Within harmonic transition-state theory on r2SCAN+rVV10//rev-vdW-DF2, the reaction Ru(CH3)Cp(CO)2* → Ru(CH3)(CO)2* + (Cp)* on Ru(0001) (remark: the same calculation in rev-vdW-DF2 missed its lab check on barriers; it probably has a faster way to split; DFT didn't follow the whole path) is found to have a log10 k_f(200 °C) in s⁻¹ of 5.2, a log10 k_f(300 °C) in s⁻¹ of 6.6, a log10 k_f(400 °C) in s⁻¹ of 7.6, a log10 of the site-normalized backward rate constant in s⁻¹ at unit coverages, 300 °C of -4.6 and a reactive sticking coefficient at 300 °C (log10) of 0.0. the intermediate in the aqueous oxidation of the Si-H bond of Si(OSiH3)3-H (a cluster model of silicon's native oxide) by peracetic acid (3 further explicit waters, etchant at 1 mol/L, multistep oxidation; at this point: adduct) was studied in B3LYP-D4/C-PCM, where its d(Si–H) for the bond to the leaving group equals 1.487 Å. Within PBE0-D3(BJ)//ωB97X-D3(BJ), O⁻ production by DEA to gas-phase IO₂ with IO as the neutral fragment (remark: not checked against measurements) is found to have a reaction threshold energy from thermochemistry at 0 K of 0.96 eV. SiH2(NHtBu)2 adsorbed on chlorinated monoclinic HfO2(-111), with 2.3 terminal Cl and 6.9 bridging Cl per nm² (associative (non-dissociative) adsorption at 0.76 nm⁻²) was studied in HSE06-D3//r2SCAN+rVV10 (remark: not checked against measurements), where its binding energy to the surface (negative if bound) equals -0.86 eV. Rh_Zr in t-O₂Zr was studied in r2SCAN with HSE06 band edges (remark: less sure for a partly filled d or f shell; the host's gap may be too narrow), where its (4+/6+) CTL above the VBM equals 1.04 eV, its (4+/6+) CTL below the CBM equals 4.67 eV, its (3+/4+) CTL above the VBM equals 1.13 eV, its (3+/4+) CTL below the CBM equals 4.58 eV, its (0/1+) CTL above the VBM equals 1.71 eV and its (0/1+) CTL below the CBM equals 4.00 eV. Within LAK on r2SCAN geometries, a Zn atom (neighbours O at 1.92, 1.93, 2.02 and 2.04 Å; nearest metal Ga at 2.88 Å; 2.36 Å from the defect) at interstitial H (charge 0; as H on metal; nearest metals Zn at 1.8 Å, Zn at 2.1 Å, Ga at 2.4 Å, Zn at 2.4 Å and Zn at 2.9 Å) in amorphous In-Ga-Zn-O (In:Ga:Zn = 1:1:4) (remark: a learned potential made the glass; this form is never the stable one in HSE06) is found to have a s contribution to the local spin moment in the PAW sphere of -0.003 electrons, a p-orbital spin population in the atom's PAW sphere of -0.003 electrons and a d component of the site-projected spin magnetisation (PAW sphere) of 0.004 electrons. Within a collision-limit estimate on PBE0-D3(BJ), the gas-phase reaction Ru(Me-amd)2(CO)2 → Ru(Me-amd)(CO)2 + Me-amd (Me-amd: N,N'-dimethylacetamidinato) (remark: not checked against measurements) is found to have a log10 of the upper-bound first-order rate constant (s⁻¹) in the high-pressure limit at 200 °C of -10.1, a log10 of the upper-bound first-order rate constant (s⁻¹) in the high-pressure limit at 300 °C of -4.5 and a log10 of the upper-bound first-order rate constant (s⁻¹) in the high-pressure limit at 400 °C of -0.6. Within PBEsol on r2SCAN+rVV10 geometries, Na_Ba at the 180° (100) domain wall in tetragonal BaTiO₃ (strained to match SrTiO₃ in a and b, defect carrying charge -1 at (0, 0, 0) in units of the non-polar parent's lattice vectors, sheet density of one defect per 65 Å² of wall, wall translated with a flat profile) (remark: not checked against measurements) is found to have an energy barrier for moving the defect-free domain wall over the same wall area of 0.307 eV. fluorine incorporated in place of oxygen in an amorphous oxide of In, Ga and Zn in the atomic ratio 1:3:6 was studied in HSE06 hybrid DFT (remark: a learned potential made the glass; not checked against measurements), where its standard deviation over sites of the reaction energy for filling the O vacancy from ½F₂ (charge 0 when empty, +1 when filled, Fermi level at the CBM) equals 0.32 eV and its standard deviation over sites of the reaction energy for filling the O vacancy from ½F₂ (charge +2 when empty, +1 when filled, Fermi level at the CBM) equals 0.35 eV. Within r2SCAN+rVV10, Sc in place of Al paired with a vacancy of N at the 180° domain wall on (11-20) in wurtzite AlN (the armchair inversion boundary, charge +1, defect at (0.333, 0.667, 0) and (-0.333, 0.333, 0) of the non-polar parent's cell, one defect per 107 Å² of wall, wall moving held flat) (remark: not checked against measurements) is found to have an energy barrier for moving the defect-free domain wall over the same wall area of 2.042 eV. scission of surface-bound SiH₃SiH₂ into surface-bound SiH₃ and SiH₂ on Mo(110) was studied in harmonic transition-state theory on RPBE//rev-vdW-DF2 (remark: the saddle is mainly another motion than the bond's breaking; further bonds break past the saddle), where its log10 k_f(200 °C) in s⁻¹ equals 7.5, its log10 k_f(300 °C) in s⁻¹ equals 8.3, its log10 k_f(400 °C) in s⁻¹ equals 8.9 and its log10 of the site-normalized backward rate constant in s⁻¹ at unit coverages, 300 °C equals -4.3. Re on Ta's site in amorphous Ta36Si14N50 (mean over sites) was studied in PBEsol on r2SCAN geometries (remark: not checked against measurements; a learned potential made the glass; only 1 site gave a value), where its substitution energy with bulk Re and bulk Ta as reference states equals 1.23 eV. Within ωB97M-V//ωB97X-D3(BJ), the polar dissociation of an isolated YOBr molecule to YO⁺ and Br⁻ by electron impact (remark: not checked against measurements) is found to have a reaction threshold energy from thermochemistry at 0 K of 6.88 eV. the reaction Al(C2H5)(Cp)* → Al(C2H5)* + (Cp)* on Al/Ir-terminated IrAl(110) was studied in r2SCAN+rVV10//rev-vdW-DF2 (remark: this method puts whole depositions too far uphill), where its Δ_rE for separately adsorbed species equals 0.32 eV. the gas-phase dissociative electron attachment e⁻ + HfCl3(SMe) → HfCl2(SMe) + Cl⁻ was studied in PBE0-D3(BJ)//ωB97X-D3(BJ) (remark: not checked against measurements), where its reaction threshold energy from thermochemistry at 0 K equals 1.74 eV. Within HSE06 ΔSCF on r2SCAN geometries, the P_Si-V_Si associate in beta-N₄Si₃ (charge -3, atom: P with 4 N at 1.50 to 1.72 Å, part of the defect) (remark: such values missed their lab check, which had only other elements) is found to have a P 2p core-level binding energy shift relative to substitutional P on the Si site in charge state +1 of -2.92 eV. Within ωB97M-V/SMD//B3LYP-D4 with no outer waters and a literature proton hydration energy, the acid–base equilibrium [Cu(H₂O)₆]²⁺ ⇌ H⁺ + [Cu(OH)(H₂O)₅]⁺ in aqueous medium (remark: this method missed its lab check; the method's mean absolute error on like measurements is 4.1 log units) is found to have a dissociation constant (pKa, 25 °C) of 3.2 and a Δ_rG° at 25 °C of 18.1 kJ/mol. perovskite PbTiO3 ((001) film at -1% biaxial strain, space group Cm, pseudocubic axes a ≤ b, single domain at 0 K and fixed strain) was studied in DFT (PBEsol) (remark: the same calculation in r2SCAN+rVV10 missed its lab check; functionals give different space groups; the field probably drives it into or near another form; the cell is polar, so this may be a frozen ferroelectric's response; r2SCAN+rVV10 missed a lab check of how strain shifts anatase's soft mode), where its field-induced polarization perpendicular to the film at 1 MV/cm, for the softer field polarity equals 23.54 μC/cm2 and its electrostatic energy density stored at 1 MV/cm in the dielectrically softer direction along the film normal equals 14.09 J/cm³. the gas-phase reaction ZrCp2(OtBu)2 → ZrCp2(OtBu) + OtBu was studied in PBE0-D3(BJ), where its reactant Zr-O distance to the leaving group equals 1.933 Å, its total Mayer-Wiberg bond order to the leaving ligand equals 0.96, its relaxed force constant (1/compliance constant) of the scissile bond equals 326 N/m, its total Bader charge of the departing ligand in the reactant complex equals -0.65 e and its ΔE_elec for dissociation into unrelaxed fragments equals 448 kJ/mol. Within LDA on rescaled PBEsol geometries, the {100}-microfaceted close-packed step (A step) on the (111) surface of CoSi₂ (fluorite structure, unreconstructed, full Si-Co-Si trilayer termination, stoichiometric single-layer step on vicinal (113), terrace width 5.4 Å, second most stable edge in PBEsol at midpoint chemical potentials, lowest-coordinated edge atom 5-fold Si) (remark: the same calculation in r2SCAN+rVV10 missed its lab check) is found to have a step energy per repeat unit along the edge of 1289 meV and a step energy per unit length of 344.7 meV/Å. the exit-channel complex of the gas-phase RhCl(PF₃)₂ + Si₂H₆ → RhH(PF₃)₂ + SiH₃SiH₂Cl ligand exchange (in the singlet electronic state) was studied in ωB97M-V//ωB97X-D3(BJ) (remark: not checked against measurements), where its enthalpy relative to the separated reactants at 298 K equals -145.9 kJ/mol. Within scalar-relativistic PBE0, an isolated pair of neutral Ge and Tl atoms (lowest electronic state found, head-on collision, by centre-of-mass energy) (remark: not checked against measurements; lacks spin-orbit coupling, which matters here) is found to have a distance of closest approach at 1 eV of 2.013 Å, a distance of closest approach at 3 eV of 1.888 Å, a distance of closest approach at 10 eV of 1.670 Å, a distance of closest approach at 30 eV of 1.434 Å and a distance of closest approach at 100 eV of 1.167 Å. three-coordinated Si defect (2 × Si, 1 × O neighbors) near the interface of Si(001) with HfO₂ (d = 0.6 Å into Si, interface 2: lower Si(001)/HfO₂) was studied in HISS (remark: one site in one model; shallow levels aren't counted), where its stable charge state at the Si VBM equals 1 e and its stable charge state at the Si CBM equals -1 e. S_O in yttrium aluminum garnet (Al₅O₁₂Y₃) was studied in r2SCAN meta-GGA, where its distance between S and its nearest neighbor O in the +6 charge state equals 1.52 Å, its distance of the S atom from the lattice site, charge +6 equals 1.48 Å, its distance between S and its nearest neighbor O in the +4 charge state equals 1.60 Å, its distance of the S atom from the lattice site, charge +4 equals 1.21 Å, its distance between S and its nearest neighbor O in the +2 charge state equals 1.70 Å and its distance of the S atom from the lattice site, charge +2 equals 0.68 Å. The reaction Si-N + H2 → Si-H + H-N of one molecule with one Si-N bond in hydrogenated silicon nitride glass (SiN:H, H atomic fraction 20%) represented by Si₄₄N₆₂H₂₆ (single typical site: bond length 1.71 Å, Si under attack with 4 N neighbors, departing N with 3 Si neighbors and angles to the bond of 111° and 131°) was studied in transition-state theory on r2SCAN+rVV10 (remark: not checked against measurements; the glass is a bond-switching model; other bonds change too; the highest of 2 saddles; the attacked bond doesn't fully break; no tunnelling or back reaction), where its log10(A/s⁻¹) at 25 °C (ZPE term included in A) equals 11.8, its log10 of the rate constant in s⁻¹ from the pre-reaction complex at 400 °C equals -3.4, its log₁₀ k_eff (effective rate per bond in s⁻¹, equilibrium with 1 bar gas, 400 °C) equals -12.8, its log10(A/s⁻¹) at 400 °C (ZPE term included in A) equals 11.8, its log10 of the rate constant in s⁻¹ from the pre-reaction complex at 900 °C equals 2.9 and its log₁₀ k_eff (effective rate per bond in s⁻¹, equilibrium with 1 bar gas, 900 °C) equals -4.8. gaseous [In(NH2)]2 was studied in PBE0-D3(BJ), where its dipole moment equals 1.37 D, its energy of the highest occupied molecular orbital equals -5.11 eV, its theoretical HOMO/LUMO gap, ΔE_H-L equals 3.62 eV, its E_ZPVE equals 131.4 kJ/mol, its S°(298 K) equals 358 J/(mol K) and its strongest IR band position (harmonic) equals 322 1/cm. Si(SH)₃ → Si(SH)₂ + SH (gas phase) was studied in PBE0-D3(BJ)//ωB97X-D3(BJ) (remark: not checked against measurements), where its bond dissociation energy (BDE) at 0 K equals 2.10 eV. Within r2SCAN ΔSCF, a random atom in amorphous In-Zn oxide (In:Zn = 1:3) (defect-free) (remark: not checked against measurements; a learned potential made the glass) is found to have an O 1s core-level shift (CLS) from the mean O 1s binding energy of the defect-free film, averaged over the 11 sites with 1 In and 3 Zn nearest neighbours of 0.02 eV, an O 1s core-level shift (CLS) averaged over the 6 sites with 4 Zn as bonded neighbours and referenced to the mean O binding energy in the defect-free film of 0.22 eV, a Zn 2p core-level shift (CLS) averaged over 8 sites and referenced to the mean Zn binding energy in the defect-free film of -0.05 eV, a lowest Zn 2p core-level shift among 8 sites, relative to the mean Zn 2p binding energy of the defect-free film of -0.40 eV, a ΔBE(Zn 2p) relative to the Zn mean in the defect-free film (max of 8 sites) of 0.20 eV and a 1-standard-deviation spread of the Zn 2p XPS chemical shift over 8 sites of 0.22 eV. An O atom (bonded to 1 In, 1 Ga and 1 Zn at 1.88 to 2.11 Å) in amorphous InGaZnO4 (cooled at 270 K/ps) (defect-free, quenched sample 7) was studied in LAK on r2SCAN geometries (remark: such values missed their lab check; a learned potential made the glass), where its ¹⁷O quadrupolar coupling constant C_Q equals 5.37 MHz. the gas-phase reaction Sn(iPr)(NMe2)3 → Sn(iPr)(NMe2)2 + NMe2 was studied in ωB97M-V//PBE0-D3(BJ) (remark: not checked against measurements), where its bond dissociation enthalpy (BDE) at 298 K equals 248.2 kJ/mol, its reaction free energy at 298 K and 1 bar equals 188 kJ/mol, its reaction free energy at 500 K and 1 bar equals 146 kJ/mol and its reaction free energy at 700 K and 1 bar equals 104 kJ/mol. CH₃(ads) on Al-terminated CuAl₂(001), θ phase was studied in rev-vdW-DF2 (remark: this method missed its lab check), where its ΔE_ads (negative for stable adsorption) equals -2.27 eV and its reaction energy of formation from gaseous CH₄ and gaseous H₂ equals 0.19 eV. wurtzite GaN doped with 33.3% Y on the cation sites ((0001) film, ε_xx = ε_yy = -3%, single SQS cell (Ga₃₂Y₁₆N₄₈)) was studied in DFT (PBEsol) (remark: not checked against measurements), where its low-frequency dielectric constant for E ⊥ c, clamped cell equals 12.15 and its ε_33^S (static) equals 14.00.